Computed values

formula	system	method	remark	result
OH/H-terminated AlN(10-10) (OH on every top Al, H on every top N) with 6.5 HCl nm⁻² adsorbed	0.93 nm² cell	r2SCAN+rVV10	a rebuilt layer, which a real surface needn't reach; the starting surface has a lower form	average Bader atomic charge before the modification, for lifted surface Al bonded to 2 of the added Cl 2.52 e; ⟨q_Bader⟩ after modification, lifted surface Al bonded to 2 added Cl 2.50 e; average length of the intact Al–N back bonds before surface modification (lifted surface Al bonded to 2 added Cl) 1.896 angstrom; mean interatomic distance r(Al–N) in the modified structure for intact back bonds of outward-displaced surface Al coordinated by 2 added Cl 1.877 angstrom
GaN(10-10) (initially clean) + 6.1 HBr(ads) per nm²	0.99 nm² cell	r2SCAN+rVV10	-	pre-modification mean Bader charge of surface N that becomes bonded to 1 added H -1.59 e; mean QTAIM (Bader) atomic charge of surface N in the modified surface, 1 added H attached -1.52 e; average backbond length to Ga before the modification for surface N bound to 1 of the added H (intact backbonds only) 1.858 angstrom; ⟨d(N–Ga)⟩ of the intact back bonds after modification for surface N bonded to 1 of the added H atoms 1.934 angstrom
hydroxylated m-ZrO2(001) [7.5 bridging OH nm⁻², 1.9 OH nm⁻² → Br]	1.07 nm² cell	r2SCAN+rVV10	-	pre-modification mean Bader charge of surface Zr that becomes bonded to 1 added Br 2.66 e; mean QTAIM (Bader) atomic charge of surface Zr in the modified surface, 1 added Br attached 2.64 e; average backbond length to O before the modification for surface Zr bound to 1 of the added Br (intact backbonds only) 2.129 angstrom; ⟨d(Zr–O)⟩ of the intact back bonds after modification for surface Zr bonded to 1 of the added Br atoms 2.136 angstrom
initially unpassivated 4H-SiC(11-20) with 29.8 nm⁻² adsorbed H	1.07 nm² cell	r2SCAN+rVV10	a rebuilt layer, which a real surface needn't reach	pre-modification mean Bader charge of surface Si that becomes bonded to 1 added H 2.81 e; mean QTAIM (Bader) atomic charge of surface Si in the modified surface, 1 added H attached 2.88 e; average backbond length to C before the modification for surface Si bound to 1 of the added H (intact backbonds only) 1.823 angstrom; ⟨d(Si–C)⟩ of the intact back bonds after modification for surface Si bonded to 1 of the added H atoms 1.875 angstrom